## zinc-blende GaAs [F$\bar{4}$3m], Gd atom occupying a Ga lattice site (Gd$_\text{Ga}$), charge-neutral
r2SCAN results
diagonal element of the isotropic on-site force-constant matrix of Gd: 10.6 eV/Å²